Simulation summary

We ran r²SCAN+rVV10 on Be2PH (space group Pm) and found that its rigidity modulus is 60 GPa and its E-modulus is 144 GPa. When YSnSbO<sub>6</sub> (space group P312, trigonal) is calculated with a learned potential, at 300 K with vibrations, on a structure that the potential relaxed and DFT didn't, the finite-temperature volume V at 300 K (MLIP, vibrations included) is 12.93 Å³ per atom.